First-principles data

## (110)-oriented Zr2NbRh surface in P4/mmm, No. 123, 9.3-Å-thick slab
r2SCAN+SOC results
surface energy: 1.86 J/m2

## (010)-oriented Sn5GeSe6 surface in C2/m, No. 12, 12.5-Å-thick slab
DFT-HSE06 results
ionization potential: 4.80 eV

## SrMgH4 in Cmc21, No. 36, potassium on the strontium site (KSr), 8.33% K-doped
DFT-PBEsol results
theoretical widest gap near the Fermi level: 2.329 eV
theoretical gap between filled and empty levels: 0.000 eV

## ZnSnPAs in I212121, No. 24, germanium on the arsenic site (GeAs), substituted fraction x = 1/8
DFT-HSE06 results
theoretical gap between filled and empty levels: 0.000 eV